Calculated properties

| Compound | Symmetry | System | Method | Remark | Result |
|---|---|---|---|---|---|
| HfTi4MoN6 | C2/m | - | PET-OMat-S (machine-learned potential) | - | modulus of rigidity (Hill average) 144.1 GPa; Hill-averaged Young's modulus 365.7 GPa; Hill-averaged Poisson ratio 0.269; polycrystalline longitudinal sound velocity 7.782 km/s; aggregate shear-wave velocity VS 4.375 km/s; θD from elastic constants 670.3 K |
| SrLa2Bi9 | P4/mmm | - | HISS | - | density of electronic states g(E) within roughly 0.4 eV on either side of the Fermi level 0.470 states/eV per atom |
| NbW2Mo3 | Cmmm | (010) facet, slab thickness = 19.0 Å | r2SCAN | - | γ_surf 4.18 J/m2 |
| TaWMo | I4mm | - | r2SCAN | - | calculated band-gap energy 0.00 eV |
| Sc3Zr | P-6m2 | (11-20) surface, 6.5 Å film | HSE06 | - | calculated band-gap energy 0.00 eV |
| ScHf2Pt9 | P4/mmm | tungsten atom occupying a hafnium lattice site (W_Hf), substituted fraction x = 1/8 | TASK | - | density of electronic states g(E) within roughly 0.4 eV on either side of the Fermi level 0.273 states/eV per atom |
| ordered GeS0.125Se0.375Te0.5 | Pm | arsenic atom occupying a tellurium lattice site (As_Te) (site 4 of 4), substituted fraction x = 1/8 | LDA | doubtful: it includes the strain energy of another functional's geometry | ΔE_sub 0.42 eV |
| Hf2Ni2Si3 | P2_1/m | - | r²SCAN+SOC | - | density of electronic states g(E) within roughly 0.4 eV on either side of the Fermi level 0.389 states/eV per atom |
| Au4Ag2CdSn2 | Cm | - | r²SCAN+SOC | doubtful: it includes the strain energy of another functional's geometry | mixing energy relative to Au4Ag2Cd3 and Au4Ag2Sn3 in the C2/m structure 6.436 meV/atom |
| Zr2Fe2In | P4/mbm | titanium atom occupying a zirconium lattice site (Ti_Zr), substituted fraction x = 1/12 | MS-PBEl | doubtful: it includes the strain energy of another functional's geometry | ΔE_sub 0.30 eV |
| YGe3 | Cmcm | (110) facet, slab thickness = 7.8 Å | HSE06 | - | calculated band-gap energy 0.00 eV |
| PtNi6 | R-3 | - | r2SCAN | - | unit cell dimension a 6.663 Å; lattice constant c 6.180 Å; D_calc 11.47 g/cm^3; avg. NN distance rNN 2.475 Å; average distance d_avg from Ni to the 12 nearest atoms 2.517 Å |
| IrCu2Al3 | P4/mmm | neutral nitrogen in an interstitial position (N_i), 24 atoms per supercell, pure elements as reference | r²SCAN-L | doubtful: it includes the strain energy of another functional's geometry | formation energy E_f 0.76 eV |
| Fe2Co3Ga | P-3m1 | - | r2SCAN | - | volume 11.4 Å³/atom |
| Ru3PtGeSi3 | P4mm | (110) facet, slab thickness = 8.5 Å | PBEsol | - | electron work function 4.88 eV |
| MgAu8Ga2 | P-1 | - | r2SCAN | - | unit cell dimension a 4.008 Å; cell parameter along the b axis 6.633 Å; lattice constant c 7.881 Å |
| Y2Fe3Si | P6_3/mmc | - | PBEsol | - | calculated band-gap energy 0.00 eV |
| V2Te9 | C2/c | - | HSE06+D3(BJ) | doubtful: a missing or small moment may come from starting with too little spin, or none | calculated max. energy gap near EF 0.845 eV; calculated E_LUMO − E_HOMO 0.845 eV |
| LaBiO4 | C2/c | - | LDA | - | calculated band-gap energy 1.14 eV |
| Li2Cu2TeO6 | C2/m | - | PBEsol+DMFT | - | largest local d moment surviving at long times in the paramagnet 0.873 μ_B; largest unscreened (instantaneous) d-shell local moment 0.945 μ_B |
| SrZrSe3 | Pnma | - | HSE06 | - | calculated max. energy gap near EF 0.860 eV; calculated E_LUMO − E_HOMO 0.860 eV |
| ordered Ta0.5Nb0.5S2 | Pm | - | PBEsol+DMFT | - | calculated band-gap energy 0.00 eV |
| Hf2Zr7 | P-62m | - | PET-OMat-S (machine-learned potential) | - | modulus of rigidity (Hill average) 30.95 GPa; Hill-averaged Young's modulus 83.38 GPa; C11 146.4 GPa; C12 74.15 GPa; C13 54.13 GPa; C33 160.1 GPa |
| MnFeGe | Pnma | - | HISS | - | calculated band-gap energy 0.00 eV |
| Na2CdPbO4 | P2/m | neutral Na vacancy (site 2 of 2), 32-atom cell | PBEsol | - | calculated max. energy gap near EF 0.654 eV; calculated E_LUMO − E_HOMO 0.000 eV |
| Pt5SnSb | P4/mmm | Bi substituting for Sb, 1 in 4 | PET-OMat-S (machine-learned potential) | - | ΔE_sub 0.97 eV |
| Hf2V2C3 | C2/m | - | PBEsol | - | lowest zone-center optical phonon frequency (negative if imaginary) 141.4 cm^-1 |
| cubic antiperovskite Na3TeH | - | neutral hydrogen vacancy (V_H), 40 atoms per supercell, pure elements as reference | MACE-MPA-0 (machine-learned potential) | - | formation energy E_f 1.03 eV |
| Sr2MgGa3Sn4 | P-4m2 | neutral strontium on the tin site (Sr_Sn) (site 2 of 3), 30-site supercell | r2SCAN | - | average outward movement of the atoms coordinating the defect site 0.249 Å; largest host-atom relaxation distance 0.292 Å |
| PdNi2 | Immm | - | EAM (force field) | - | modulus of rigidity (Hill average) 50.90 GPa; Hill-averaged Young's modulus 137.0 GPa; Hill-averaged Poisson ratio 0.345 |
| SrInAlGe2 | P3m1 | - | optB88-vdW | - | density of electronic states g(E) within roughly 0.2 eV on either side of the Fermi level 0.120 states/eV per atom |
| TiVO3 | R3c | neutral oxygen vacancy (Vac_O), 40 atoms per supercell, pure elements as reference | optB88-vdW | doubtful: it includes the strain energy of another functional's geometry | formation energy E_f 6.25 eV |